First-principles data

NbHfC (space group P3m1)
functional: PET-MAD-S 1.6 (machine-learned potential)
remark: doubtful: the cell is unstable against strain in DFT
bulk modulus: 166 GPa

Nb3Ru4Cu (space group I4/mmm), -3.6% biaxial strain in the (001) plane
functional: DFT (PBEsol)
remark: without LO-TO splitting
highest zone-center phonon frequency: 280 cm-1

CuAu2AsTe4 (space group I-42m)
functional: optB88-vdW
density of states within about 0.2 eV of the Fermi level: 0.508 states/eV per atom

CaAuLiGe2 (space group I-4m2)
functional: PET-OMat-S (machine-learned potential)
lowest optical phonon at the zone centre (negative if imaginary): 68.32 cm⁻¹

FeCo4Pd (space group P3m1), in the FeCo4Ni lattice
functional: DFT (PBEsol)
net magnetic moment: 1.05 μB/atom

InGa2BP4 (space group Pm)
functional: r2SCAN meta-GGA
calculated smallest direct gap: 0.739 eV

Hf2TaCN (space group R3m)
functional: r2SCAN meta-GGA
resistivity times mean free path, ρλ (along c): 19.11 10⁻¹⁶ Ω m²

Ir5Pt (space group P4/mmm)
functional: r2SCAN+rVV10
calculated band gap: 0.00 eV

CsNa2As (space group Fm-3m)
functional: SOGGA
hole mass (harmonic mean over directions): 0.187 m_e
shear modulus (Hill average): 5.64 GPa
Young's modulus (Hill average): 15.58 GPa
elastic constant C11: 43.67 GPa
elastic constant C12: 10.52 GPa

SrPd2GaP (space group I4mm)
functional: DFT (PBEsol)
elastic constant C33: 131.9 GPa
elastic constant C44: 48.20 GPa
Poisson's ratio (Hill average): 0.342
longitudinal speed of sound in a polycrystal: 4.342 km/s
transverse speed of sound in a polycrystal: 2.129 km/s
elastic Debye temperature: 269.9 K

Ba2CoAl (space group R3m)
functional: HSE06 hybrid DFT
formation energy: 0.23 eV/atom

In4PAs3 (space group P-4m2)
functional: DFT (PBEsol)
volume: 27.5 Å³/atom

LiSb3O4Cl2 (space group Amm2)
functional: DFT-LDA
remark: doubtful: it includes the strain energy of another functional's geometry
formation energy: -1.65 eV/atom

Ba2SrCaTe4 (space group P2/m)
functional: r2SCAN meta-GGA
formation energy: -2.03 eV/atom

Ga2Al3O8 (space group C2/m)
functional: optPBE-vdW
formation energy: -2.61 eV/atom

NaTlSSe (space group I212121)
functional: HSE06 hybrid DFT
calculated band gap: 1.76 eV

KCaBr3 (space group Cmcm)
functional: WC
lowest optical phonon at the zone centre (negative if imaginary): 38.24 cm⁻¹

Fr5CuO2Te (space group P4/mmm)
functional: r2SCAN meta-GGA
lowest optical phonon at the zone centre (negative if imaginary): 26.06 cm⁻¹

MgZnO2 (space group P-3m1), 20 GPa
functional: HSE06 hybrid DFT
calculated band gap: 4.31 eV
experimental value: Mg0.5Zn0.5O (alloy): band gap 4.5 eV (film)

KScIn2I5Cl (space group P1)
functional: DFT (PBEsol)
shear modulus (Hill average): 2.94 GPa
Young's modulus (Hill average): 8.16 GPa
Poisson's ratio (Hill average): 0.390
longitudinal speed of sound in a polycrystal: 2.002 km/s
transverse speed of sound in a polycrystal: 0.850 km/s

InAlN2 (space group R-3m), +3.6% equibiaxial strain in (0001)
functional: PET-OMAD-S+D3(BJ) (machine-learned potential)
mean lattice thermal conductivity at 300 K: 6.779 W/(m K)
lattice thermal conductivity across the c axis at 300 K: 5.904 W/(m K)
lattice thermal conductivity along the c axis at 300 K: 8.528 W/(m K)
mean lattice thermal conductivity at 300 K with a single isotope of each element: 6.782 W/(m K)

Ca2HfZrO6 (space group C2/m)
functional: DFT-LDA
volume: 12.0 Å³/atom

ZrZnPb2 (space group P4/mmm), 1.5 GPa
functional: MS-PBEl
density of states within about 0.2 eV of the Fermi level: 0.611 states/eV per atom

GaSn3C3N (space group Pm)
functional: DFT-LDA
remark: doubtful: it includes the strain energy of another functional's geometry
formation energy: 0.47 eV/atom